Q: What does optPBE-vdW give for cadmium nitride (Cd3N2) (C2/m, #12)?
A: The D(E) averaged from about 0.4 eV below to about 0.4 eV above E_F is 0.092 states/eV per atom.

Task: estimate the HISS result for Ta3W2Cu (P4/mmm, #123).
Answer: D(E) averaged from about 0.4 eV below to about 0.4 eV above E_F 0.702 states/eV per atom

Task: estimate the PBEsol result for Ti2IrPtGe2 (P-4m2, #115).
Answer: D(E) averaged from about 0.4 eV below to about 0.4 eV above E_F 0.898 states/eV per atom and ΔE_mix vs. F-43m TiPtGe and F-43m TiIrGe -0.786 meV atom⁻¹

Task: estimate the r²SCAN+SOC result for HfZr2TiN2 (Amm2).
Answer: D(E) averaged from about 0.4 eV below to about 0.4 eV above E_F 0.469 states/eV per atom